PBE0-D3(BJ)//ωB97X-D3(BJ) gives gaseous (CH2SiCl2)2 (name: 1,1,3,3-tetrachloro-1,3-disilacyclobutane) (remark: not checked against measurements) an anion vertical detachment energy of 2.83 eV.

rev-vdW-DF2//r²SCAN+rVV10 gives HfCl4 adsorbed on a full inhibitor layer of 3-hexyne (bound by hexyne → C6H9* + ½ H2; 3.2 per nm²), less one molecule per cell, on bare Ru(0001) (1.57 nm² cell) (remark: not checked against measurements; it binds more strongly between the inhibitors) a molecular adsorption energy (negative if bound) of -0.36 eV.

r²SCAN+rVV10 predicts that Hf0.25Zr0.75O2, polar orthorhombic Pca21 structure, O sublattice 4.69% vacant with no charge compensation (zero stress, single Zr24Hf8O61 SQS, homogeneous polarization switching via the tetragonal phase) has a volume per cation site (at the transition state) of 33.62 Å³ and a calculated band gap (at the transition state) of 1.31 eV.

HSE gives polar orthorhombic (Pca21) HfO2 with Al on 12.5% of the cation sites and compensating vacancies on 3.12% of the O sites, with the dopants filling adjacent cation planes in turn, normal to the polar phase's a axis (stress-free, Hf28Al4O62 cell) (remark: not checked against measurements; the polar phase is strongly distorted) a mean optical permittivity of 4.18.

r²SCAN gives a Zn atom (neighbours O at 1.98, 1.98, 2.06 and 2.15 Å; nearest metal Ga at 2.82 Å; 2.01 Å from the defect) at an O vacancy (charge +1; the missing O was bonded to 2 Ga and 1 Zn; nearest metals Ga at 1.6 Å, Zn at 2.0 Å, Ga at 2.5 Å, Zn at 2.9 Å and Ga at 3.1 Å) in gallium zinc oxide (amorphous, 2 Ga per 1 Zn) (remark: not checked against measurements; a learned potential made the glass; the isotropic part lacks core polarization; this form is never the stable one in HSE06) an isotropic ⁶⁷Zn hyperfine coupling of 41.9 MHz, a principal ⁶⁷Zn hyperfine value (smallest in size) of 37.2 MHz, a principal ⁶⁷Zn hyperfine value (middle in size) of 40.4 MHz and a principal ⁶⁷Zn hyperfine value (largest in size) of 48.1 MHz.

r²SCAN on PBEsol geometries gives He interstitial at the 1/2⟨111⟩ screw dislocation in W (Im-3m) (dislocation with b = 1/2⟨111⟩ lying along ⟨111⟩, defect–image distance 8.2 Å along the line) (remark: this method missed its lab check) a binding energy to the dislocation (positive if they attract) of 1.34 eV.

harmonic transition-state theory on r²SCAN+rVV10//rev-vdW-DF2 predicts that HCl* → Cl* + H* on Cl-precovered Rh(111) (7.0 Cl atoms/nm²) (1.01 nm² surface supercell) (remark: the same calculation in rev-vdW-DF2 missed its lab check on clean surfaces' barriers; the slab's lower magnetic state isn't used) has a log10 of the forward rate constant in s⁻¹ (200 °C) of 8.9, a log10 of the forward rate constant in s⁻¹ (300 °C) of 9.4, a log10 of the forward rate constant in s⁻¹ (400 °C) of 9.8 and a log10 of the backward rate constant in s⁻¹ (300 °C, per site at unit coverages) of 7.0.

r²SCAN gives the C-Ti pair (CSi–TiSi) in beta-Si3N4 (charge -2, C1 symmetry, local vibrational mode: the 2nd highest of 2 found about its light atoms, in a phonon gap) (remark: the ground state's spin is unsure; the defect has a further local mode, which wasn't calculated; further local modes may be missing; may lie within the host's longitudinal optical band) an angle of the motion from the c axis (for the defect's C) of 83 degrees.

r²SCAN ΔSCF on r²SCAN+rVV10 geometries predicts that an N atom (in H5N2, which has no bond to the surface; bonded to 3 H and N; donating 2 H bonds to O) of reacted N2H4 (turned into H5N2 (with H from the slab, with no bond to the surface)) on (111)-oriented TiN with O on every N site of the next growth layer and H attached to one of every three such O atoms (adsorbate coverage of 1.08 per nm²) (remark: not checked against measurements; an idealized termination; other products may be lower; a charge-transfer final state, so the main line may lie higher) has a core-level N 1s binding-energy shift (relative to N bonded to 2 H and N in gaseous N2H4, after adding the adsorbate-free surface's work function) of 0.56 eV and a final-state (screening) part of the N 1s shift (relative to N bonded to 2 H and N in gaseous N2H4, after adding the adsorbate-free surface's work function) of -2.63 eV.

rev-vdW-DF2 predicts that Al/Rh-terminated RhAl(110) with one Al atom 2.2 Å below the surface replaced by Mo has a height of Mo above the clean surface's top atoms of -2.03 Å, a displacement of Mo from the lattice site of 0.15 Å, a distance from Mo to the nearest Rh of 2.46 Å, a Bader charge of Mo of 0.89 e and a largest displacement of a host atom of 0.09 Å.

HSE gives the H-terminated Si dangling bond (Si2O≡Si-H) near the Al2O3/Si(001) interface (0.6 Å below the upper Al2O3/Si(001) interface (interface 1), in the Si) (remark: one site in one model) a net spin moment (charge state 0) of 0.00 μB.

LDA predicts that tetragonal (P42/nmc) HfO2 co-doped with Gd on 6.25% and Si on 3.12% of the cation sites, with compensating vacancies on 1.56% of the O sites (zero pressure, one Hf29Gd2SiO63 SQS) (remark: not checked against measurements; the cell is held, and may deform if free) has a mean optical permittivity of 5.10.

rev-vdW-DF2 with HSE06 band edges gives a Sb dopant on a Ti site (SbTi) in rutile TiO2 (atoms exchanged with reservoirs of the pure elements) (remark: not checked against measurements) a formation energy with Fermi level in mid gap of 4.91 eV and a most stable charge with Fermi level in mid gap of 1 e.

r²SCAN+rVV10//rev-vdW-DF2 gives H adatom on Mo(110) precovered with 7.1 F atoms per nm² (1.12 nm² surface supercell) (remark: the same calculation in rev-vdW-DF2 missed its lab check on clean surfaces) a formation energy (against H2(g)) of -0.56 eV and a change in adsorption energy from the clean surface (positive if weaker) of 0.25 eV.

DD-RSH-CAM gives Ta on Hf's site in HfZrO4 (P-1) (an ordered alloy) (remark: this method missed its lab check) a highest stable charge of 1 e.

transition-state theory on r²SCAN+rVV10 predicts that H2O adsorbed on a full inhibitor layer of ethanol (bound by EtOH + OH* → C2H5O* + H2O; 3.4 per nm²) on amorphous SiO2 surface with an OH density of 4.1 nm⁻² (in-plane cell area 1.45 nm², pressure of the gas 10 Pa) (remark: this method missed its lab check on layers' densities and losses; one patch of a glass that a learned potential made; the slab has a lower form) has a log10 of the equilibrium fractional coverage by the intact molecule, ignoring reactions (250 °C) of -6.9.